Computed values

Al2 Pt1 in Fm3̄m, freestanding nanowire (growth direction [100], diameter 0.94 nm), 24 atoms per unit cell, composition Al₁₆Pt₈ by r²SCAN -> proportion of bulk bonds up to 3.07 Å long missing from the unrelaxed as-cut structure 27 %, proportion of under-coordinated atoms in the unrelaxed, as-cut geometry 75 %
Co in P6₃/mmc, freestanding nanowire (growth direction [0001], diameter 1.34 nm), 54-atom repeat unit by GGA-PBEsol -> proportion of bulk bonds up to 2.92 Å long missing from the unrelaxed as-cut structure 17 %, proportion of under-coordinated atoms in the unrelaxed, as-cut geometry 56 %
Rh1 Si1 in Pnma, freestanding nanowire (growth direction [001], diameter 0.84 nm), 26 atoms per unit cell, composition Rh₁₃Si₁₃ by r²SCAN -> proportion of bulk bonds up to 2.89 Å long missing from the unrelaxed as-cut structure 28 %, proportion of under-coordinated atoms in the unrelaxed, as-cut geometry 73 %
Cu2Al3 in P-3m1, free-standing 1.09 nm diameter [0001] nanowire, 32 atoms per repeat, as Al19Cu13 by r²SCAN -> proportion of bulk bonds up to 3 Å long missing from the unrelaxed as-cut structure 22 %, proportion of under-coordinated atoms in the unrelaxed, as-cut geometry 66 %